DFT results

Crystal	System	Functional	Remark	Result
substitutional S at a lattice site 2.2 Å below the stepped Ir(211) surface	-	BEEF-vdW on rescaled rev-vdW-DF2 geometries	the same calculation in rev-vdW-DF2 missed its lab check on pure metals; metastable, as the impurity lies over 1 eV lower away from the site	substitution energy ΔE_sub (S reservoir: H2S gas minus H2, Ir reservoir: solid Ir) 2.00 eV; energy of segregation from the corresponding site 4.6 Å deep to this site (negative if favorable) -0.56 eV
one S atom filling a single Ni vacancy 0.5 Å beneath the Ni/Si-terminated (111) facet of NiSi	axis convention b < a < c, S relaxes away from the substitutional site	r2SCAN+rVV10 on rescaled rev-vdW-DF2 geometries	the same calculation in rev-vdW-DF2 missed its lab check on pure metals; metastable, as the impurity lies lower away from the site	substitution energy with S referenced to gas-phase H2S minus H2 and Ni to ferromagnetic bulk Ni 0.09 eV; energy of segregation from the corresponding site 4.0 Å deep to this site (negative if favorable) -3.13 eV